| Formula | Theory | Stretched C-H bond length in the TS geometry (bond breaking) [Å] | Length of the forming H-O bond in the transition state [Å] | Imaginary frequency of the transition state (magnitude, rigid slab) [cm^-1] | net atomic Bader charges summed over the adsorbate in the transition state [e] | ZPE correction to E<sub>a</sub>,fwd [eV] |
|---|---|---|---|---|---|---|
| reaction Ir(C2H4)2(Cp)* + O* → Ir(cyclo[CCHCHCHCH])(C2H4)2* + OH* on Ir(211) | rev-vdW-DF2 | 1.35 | 1.26 | 1412 | -0.68 | -0.13 |